We ran TPSS on the point defect As_O (5-fold site) in tetragonal Ti2SrBaO6 (I4mm) (16.7% As) and found that its total spin magnetic moment of the cell is 0.929 μB and its largest atomic spin magnetic moment is 0.346 μB.
We ran DFT (PBEsol) on the neutral point defect Fe_Ta in cubic Fe2Ta (Fd-3m) (24-atom cell) (remark: doubtful) and found that its total spin magnetic moment of the cell is 23.61 μB.
When the point defect N_O (3-fold site) in M-NbYO4 (12.5% N) is calculated with optB86b-vdW, the total spin magnetic moment of the cell is 1 μB and the largest atomic spin magnetic moment is 0.474 μB.
We ran AM05 on the point defect Li_Zn in orthorhombic AlGaZnO4 (Imma) (1 in 4) and found that its total spin magnetic moment of the cell is 0.994 μB and its largest atomic spin magnetic moment is 0.136 μB.